Calculated properties

With HSE06 on r2SCAN geometries, we obtain for an H atom (neighbours Ga at 1.57 Å (which has 3 O), Ga at 1.76 Å (4 O); nearest O at 2.29 and 2.52 Å) at an O vacancy holding one H (charge 0; as H on metal; the missing O was bonded to 3 Ga; nearest metals Ga at 1.7 Å, Ga at 1.8 Å, Ga at 2.2 Å, Ga at 3.4 Å and Ga at 3.5 Å) in amorphous In-Ga-O with In:Ga = 1:5 (remark: a learned potential made the glass; it may ionize in a larger cell; this form is never the stable one in HSE06) a net s spin on the atom (in its PAW sphere) of 0.003 electrons.
Calculations on a Ga atom (neighbours O at 1.83, 1.91, 1.92 and 1.95 Å; nearest metal Zn at 2.78 Å; 1.81 Å from the defect) at an O vacancy (charge +1; the missing O was bonded to 2 Ga and 2 Zn; nearest metals Ga at 1.8 Å, Ga at 1.8 Å, Zn at 2.3 Å, Zn at 2.4 Å and Zn at 3.5 Å) in amorphous Ga-Zn-O with Ga:Zn = 1:1 with DFT-r2SCAN (remark: a learned potential made the glass; this form is never the stable one in HSE06) yield a net s spin on the atom (in its PAW sphere) of 0.010 electrons, a net p spin on the atom (in its PAW sphere) of 0.010 electrons and a net d spin on the atom (in its PAW sphere) of 0.007 electrons.